According to r2SCAN, Li₃GdRh₅B (P2/m, no. 10) has a formation enthalpy of -0.29 eV atom⁻¹.

At the r2SCAN level, ZnCo₂Ti₃N₃ (P4/mmm, no. 123) shows a ρ_calc of 6.66 g/cm³, an E_compound − E_competing phases of 61 meV/atom, a cohesive energy E_c of 5.61 eV atom⁻¹ and a density of states at the Fermi energy of 0.33 per eV per atom.

According to r2SCAN+rVV10, HfTiN2Cl2 (P21/m) has a net magnetic moment μ of 0.00 Bohr magnetons per atom.

According to r2SCAN+rVV10, NaAg₂PS₄ (I4̄2m, no. 121) has a V/N of 20.8 Å^3/atom.

According to r2SCAN, LiThAs (I4/mmm) has a shear elastic modulus of 47.2 GPa and an elastic modulus of 114 GPa.

According to r2SCAN+U, TlCr₂F₆ (C2, no. 5) has a largest atomic magnetic moment of 3.08 μ_B, a net magnetization of 0.00 T and an E(lowest non-FM order) − E(FM) of -6 meV per magnetic atom.

According to r2SCAN+U, Co4Cr16O39 (Pmm2) (remark: the magnetic order is undecided) has a largest atomic magnetic moment of 1.89 μ_B, a net magnetization of 0.50 T and an E(lowest non-FM order) − E(FM) of -6 meV per magnetic atom.

According to PBE, PbSeO₃ (Pc, no. 7) has a ρ_calc of 6.41 g/cm³, an E_compound − E_competing phases of 16 meV/atom and a cohesive energy E_c of 4.01 eV atom⁻¹. Measurements on PbSeO3 (monoclinic, P21/m) find a density of 7 g/cm³ (298 K).

According to r2SCAN, NbCoCuAl₄ (P4/mmm, no. 123) has a formation enthalpy of -0.41 eV atom⁻¹.

According to r2SCAN, LiAlVO₃ (C2/m, no. 12) has a net magnetic moment μ of 0.00 Bohr magnetons per atom.

At the r2SCAN+U+rVV10 level, Co₄RhO₅(OH)₅ (P2₁, no. 4) shows a net magnetic moment μ of 0.00 Bohr magnetons per atom.

At the r2SCAN level, LaPt₄Cd (F4̄3m, no. 216) shows a calculated band gap of 0.00 eV.